Computed values

Electrons in lead tellurite in P4₁, No. 76 was studied in HSE06 with spin–orbit coupling, where its thermopower at 900 K for a doping level of 1e+18 cm⁻³ equals -721 μV K⁻¹, its thermopower at 900 K for a doping level of 1e+19 cm⁻³ equals -523 μV K⁻¹, its thermopower at 900 K for a doping level of 1e+20 cm⁻³ equals -326 μV K⁻¹ and its thermopower at 900 K for a doping level of 1e+21 cm⁻³ equals -141 μV K⁻¹.
Holes in ordered ZnSe₀.₂S₀.₈ in P3m1, No. 156 was studied in HSE06 with spin–orbit coupling, where its thermopower at 900 K for a doping level of 1e+18 cm⁻³ equals 559 μV K⁻¹, its thermopower at 900 K for a doping level of 1e+19 cm⁻³ equals 364 μV K⁻¹, its thermopower at 900 K for a doping level of 1e+20 cm⁻³ equals 192 μV K⁻¹ and its thermopower at 900 K for a doping level of 1e+21 cm⁻³ equals 69 μV K⁻¹.
Electrons in Zr₃O₃N₂ in Cm, No. 8 was studied in r²SCAN with spin–orbit coupling, where its thermopower at 900 K for a doping level of 1e+18 cm⁻³ equals -735 μV K⁻¹, its thermopower at 900 K for a doping level of 1e+19 cm⁻³ equals -537 μV K⁻¹, its thermopower at 900 K for a doping level of 1e+20 cm⁻³ equals -340 μV K⁻¹ and its thermopower at 900 K for a doping level of 1e+21 cm⁻³ equals -159 μV K⁻¹.
Within HSE06 with spin–orbit coupling, holes in B1 zinc oxide is found to have a thermopower at 900 K for a doping level of 1e+18 cm⁻³ of 901 μV K⁻¹, a thermopower at 900 K for a doping level of 1e+19 cm⁻³ of 703 μV K⁻¹, a thermopower at 900 K for a doping level of 1e+20 cm⁻³ of 504 μV K⁻¹ and a thermopower at 900 K for a doping level of 1e+21 cm⁻³ of 306 μV K⁻¹.
Within r²SCAN with spin–orbit coupling, holes in ScAs₃S₆ in P2₁/m, No. 11 (remark: The undoped crystal's own electrons and holes change the coefficient by 10 μV/K or more up to 10¹⁸ per cm³ at 600 K and up to 10¹⁹ at 900 K, and the second set's often at heavier doping and lower temperature too. Those values, of which some even have their sign reversed, hang on the gap, and on giving electrons and holes the same relaxation time. r2SCAN usually makes a gap too narrow. HSE06 gives these bands a gap of 1.25 eV) is found to have a thermopower at 900 K for a doping level of 1e+18 cm⁻³ of -83 μV K⁻¹, a thermopower at 900 K for a doping level of 1e+19 cm⁻³ of 396 μV K⁻¹, a thermopower at 900 K for a doping level of 1e+20 cm⁻³ of 250 μV K⁻¹ and a thermopower at 900 K for a doping level of 1e+21 cm⁻³ of 50 μV K⁻¹.
Holes in Sr₂CaMgSe₄ in P2/m, No. 10 was studied in HSE06 with spin–orbit coupling, where its thermopower at 900 K for a doping level of 1e+18 cm⁻³ equals 640 μV K⁻¹, its thermopower at 900 K for a doping level of 1e+19 cm⁻³ equals 443 μV K⁻¹, its thermopower at 900 K for a doping level of 1e+20 cm⁻³ equals 252 μV K⁻¹ and its thermopower at 900 K for a doping level of 1e+21 cm⁻³ equals 100 μV K⁻¹.
Holes in Sr5Si3 in I4/mcm was studied in r²SCAN with spin–orbit coupling (remark: The undoped crystal's own electrons and holes change the coefficient by 10 μV/K or more up to 10²¹ per cm³ at 300 K, up to 10²¹ at 600 K and up to 10²¹ at 900 K, and the second set's often at heavier doping and lower temperature too. Those values hang on the overlap, and on giving electrons and holes the same relaxation time. r2SCAN can close a real gap. HSE06 gives these bands no gap), where its thermopower at 900 K for a doping level of 1e+18 cm⁻³ equals 0 μV K⁻¹, its thermopower at 900 K for a doping level of 1e+19 cm⁻³ equals 0 μV K⁻¹, its thermopower at 900 K for a doping level of 1e+20 cm⁻³ equals 1 μV K⁻¹ and its thermopower at 900 K for a doping level of 1e+21 cm⁻³ equals 9 μV K⁻¹.
Holes in ordered ZnSe₀.₅S₀.₅ in P4̄m2, No. 115 was studied in HSE06 with spin–orbit coupling, where its thermopower at 900 K for a doping level of 1e+18 cm⁻³ equals 691 μV K⁻¹, its thermopower at 900 K for a doping level of 1e+19 cm⁻³ equals 494 μV K⁻¹, its thermopower at 900 K for a doping level of 1e+20 cm⁻³ equals 302 μV K⁻¹ and its thermopower at 900 K for a doping level of 1e+21 cm⁻³ equals 145 μV K⁻¹.
Electrons in Ca₂Ge₃O₈ in C2/m, No. 12 was studied in HSE06 with spin–orbit coupling, where its thermopower at 900 K for a doping level of 1e+18 cm⁻³ equals -517 μV K⁻¹, its thermopower at 900 K for a doping level of 1e+19 cm⁻³ equals -321 μV K⁻¹ and its thermopower at 900 K for a doping level of 1e+20 cm⁻³ equals -142 μV K⁻¹.
Within HSE06 with spin–orbit coupling, electrons in ZrAsO₄ in Cm, No. 8 is found to have a thermopower at 900 K for a doping level of 1e+18 cm⁻³ of -749 μV K⁻¹, a thermopower at 900 K for a doping level of 1e+19 cm⁻³ of -551 μV K⁻¹, a thermopower at 900 K for a doping level of 1e+20 cm⁻³ of -353 μV K⁻¹ and a thermopower at 900 K for a doping level of 1e+21 cm⁻³ of -161 μV K⁻¹.
Within HSE06 with spin–orbit coupling, holes in Sr₄RhNbO₈ in Cmmm, No. 65 is found to have a thermopower at 900 K for a doping level of 1e+18 cm⁻³ of 778 μV K⁻¹, a thermopower at 900 K for a doping level of 1e+19 cm⁻³ of 579 μV K⁻¹, a thermopower at 900 K for a doping level of 1e+20 cm⁻³ of 381 μV K⁻¹ and a thermopower at 900 K for a doping level of 1e+21 cm⁻³ of 185 μV K⁻¹.
Within r²SCAN with spin–orbit coupling, holes in BaPtO₂ in Cmcm, No. 63 (remark: The undoped crystal's own electrons and holes change the coefficient by 10 μV/K or more up to 10¹⁸ per cm³ at 900 K, and the second set's often at heavier doping and lower temperature too. Those values hang on the gap, and on giving electrons and holes the same relaxation time. r2SCAN usually makes a gap too narrow. HSE06 gives these bands a gap of 1.85 eV) is found to have a thermopower at 900 K for a doping level of 1e+18 cm⁻³ of 553 μV K⁻¹, a thermopower at 900 K for a doping level of 1e+19 cm⁻³ of 561 μV K⁻¹, a thermopower at 900 K for a doping level of 1e+20 cm⁻³ of 365 μV K⁻¹ and a thermopower at 900 K for a doping level of 1e+21 cm⁻³ of 159 μV K⁻¹.
Within r²SCAN with spin–orbit coupling, electrons in MgNi₃B₂ in P6₄22, No. 181 (remark: The undoped crystal's own electrons and holes change the coefficient by 10 μV/K or more up to 10²¹ per cm³ at 300 K, up to 10²¹ at 600 K and up to 10²¹ at 900 K, and the second set's often at heavier doping and lower temperature too. Those values, of which some even have their sign reversed, hang on the overlap, and on giving electrons and holes the same relaxation time. r2SCAN can close a real gap) is found to have a thermopower at 900 K for a doping level of 1e+18 cm⁻³ of 26 μV K⁻¹, a thermopower at 900 K for a doping level of 1e+19 cm⁻³ of 26 μV K⁻¹, a thermopower at 900 K for a doping level of 1e+20 cm⁻³ of 25 μV K⁻¹ and a thermopower at 900 K for a doping level of 1e+21 cm⁻³ of 9 μV K⁻¹.
Within r²SCAN with spin–orbit coupling, electrons in barium azide in P2₁/m, No. 11 is found to have a thermopower at 900 K for a doping level of 1e+18 cm⁻³ of -685 μV K⁻¹, a thermopower at 900 K for a doping level of 1e+19 cm⁻³ of -487 μV K⁻¹, a thermopower at 900 K for a doping level of 1e+20 cm⁻³ of -291 μV K⁻¹ and a thermopower at 900 K for a doping level of 1e+21 cm⁻³ of -121 μV K⁻¹.
Holes in orthorhombic barium disilicide was studied in r²SCAN with spin–orbit coupling (remark: The undoped crystal's own electrons and holes change the coefficient by 10 μV/K or more up to 10¹⁸ per cm³ at 900 K, and the second set's often at heavier doping and lower temperature too. Those values hang on the gap, and on giving electrons and holes the same relaxation time. r2SCAN usually makes a gap too narrow. HSE06 gives these bands a gap of 1.28 eV), where its thermopower at 900 K for a doping level of 1e+18 cm⁻³ equals 431 μV K⁻¹, its thermopower at 900 K for a doping level of 1e+19 cm⁻³ equals 479 μV K⁻¹, its thermopower at 900 K for a doping level of 1e+20 cm⁻³ equals 289 μV K⁻¹ and its thermopower at 900 K for a doping level of 1e+21 cm⁻³ equals 115 μV K⁻¹.
Within HSE06 with spin–orbit coupling, holes in SrZrWO₆ in P3̄1c, No. 163 is found to have a thermopower at 900 K for a doping level of 1e+18 cm⁻³ of 828 μV K⁻¹, a thermopower at 900 K for a doping level of 1e+19 cm⁻³ of 629 μV K⁻¹, a thermopower at 900 K for a doping level of 1e+20 cm⁻³ of 431 μV K⁻¹ and a thermopower at 900 K for a doping level of 1e+21 cm⁻³ of 234 μV K⁻¹.